Calculations on an N atom (in a molecule with no bond to the surface; bonded to C and Mo; one of 2 alike) of intact adsorbed Mo(NtBu)2(NMe2)2 on β-Si3N4(0001) with 6.0 NH2 and 6.0 NH per nm² (coverage 0.67 per nm²) with r2SCAN on r2SCAN+rVV10 geometries yield a Q_Bader of N (ground state) of -1.19 e, an atoms-in-molecules (AIM) charge on N with the core vacancy present and its charge counted of -1.10 e, a gain in QTAIM electron population of the adsorbate due to the core hole (exaggerates the charge transfer) of 0.06 and a spread of initial-state N 1s binding-energy shifts over like sites (maximum minus minimum) of 0.27 eV.
With r²SCAN, we obtain for a Ga atom (bonded to 5 O; 3.33 Å from the defect) at an O vacancy (charge 0; the missing O was bonded to 3 Ga; nearest metals Ga at 1.4 Å, Ga at 1.7 Å, Ga at 2.5 Å, Ga at 3.3 Å and Ga at 3.4 Å) in Ga2O3 with an amorphous structure (remark: such values missed their lab check; a learned potential made the glass) a ⁷¹Ga quadrupole coupling constant (C_Q) of 18.3 MHz and an asymmetry parameter η of the electric field gradient tensor of 0.73.
Calculations on gaseous Nb(NtBu)Cl (name: (tert-butylimido)chloroniobium) with CCSD(T)//ωB97X-D3(BJ) (remark: not checked against measurements; a ground state's spin is unsure) yield an adiabatic electron affinity (AEA) of 1.46 eV and an anion vertical electron detachment energy (VEDE) of 1.72 eV.
Calculations on iPr-dad adsorbed on Ni/Si-terminated NiSi(010) (axes b < a < c) (iPr-dad: 1,4-diisopropyl-1,4-diazabutadiene) with r2SCAN+rVV10//rev-vdW-DF2 (remark: the same calculation in rev-vdW-DF2 missed its lab check) yield an adsorption energy E_ads (negative = bound) of -3.74 eV and an E_form (ref. CH4(g), NH3(g), H2(g)) of 5.66 eV.